tetragonal Be4Ni4Tm [I4/mmm] by DFT-PBE → bulk modulus 137 GPa